Calculated properties

[r2SCAN+D3(BJ)] InBP2 [P3m1], Cd substituting for In, 1 in 9: density of states within about 0.4 eV of the Fermi level = 0.112 states/eV per atom
[DFT-r2SCAN] ThCr2Si2-type As2BaRh2 [I4/mmm, No. 139], neutral V(Ba) defect, periodic cell with 25 atoms: density of states within about 0.4 eV of the Fermi level = 0.529 states/eV per atom
[DFT-r2SCAN] δ-SnAu [P63/mmc]: density of states within about 0.4 eV of the Fermi level = 0.347 states/eV per atom
[PBE+D3(BJ)] AuTl2 [I4/mcm, No. 140]: density of states within about 0.4 eV of the Fermi level = 0.436 states/eV per atom
[rSCAN] Mo2Se8TaW [Pmm2, No. 25] (remark: doubtful): density of states within about 0.4 eV of the Fermi level = 0.237 states/eV per atom
[DFT (LDA)] Ag6InSn [P4/mmm], under +3% of biaxial strain in the (001) plane (remark: doubtful): density of states within about 0.4 eV of the Fermi level = 0.264 states/eV per atom
[DFT-r2SCAN] NiPtSi2 [Pmc2_1, No. 26], Pd(Ni) defect, 1-in-8 replacement: density of states within about 0.4 eV of the Fermi level = 0.248 states/eV per atom
[DFT (LDA)] Hf2Se5TeZr, neutral Te(Se) defect (site 3 of 5) in a sheet, periodic cell with 27 atoms (remark: doubtful): density of states within about 0.4 eV of the Fermi level = 0.156 states/eV per atom
[DFT-PBEsol] ordered Al0.75In0.25 [I4/mmm, No. 139], neutral V(In) defect, periodic cell with 36 atoms: density of states within about 0.4 eV of the Fermi level = 0.461 states/eV per atom
[DFT-PBEsol] CN3Zr4 [C2/m, No. 12], S(N) defect (site 2 of 2), with 8.33% sulfur (remark: doubtful: the average over energy may be far from the value at the Fermi level itself, and can even change the other way): density of states within about 0.4 eV of the Fermi level = 0.279 states/eV per atom
[DFT-r2SCAN] Ti2SiGe [C2/m], Sb substituting for Si, 1 in 7: density of states within about 0.4 eV of the Fermi level = 0.578 states/eV per atom
[DFT-PBE] Ir3O8W [Cmmm, No. 65], N(O) defect (site 1 of 3), 1-in-16 replacement: density of states within about 0.4 eV of the Fermi level = 0.395 states/eV per atom